First-principles data

| Compound | Symmetry | Case | Method | Work function [eV] |
|---|---|---|---|---|
| tantalum diarsenide (TaAs2) | C2/m | (010) surface, 10.1 Å film | DFT (PBEsol) | 4.62 |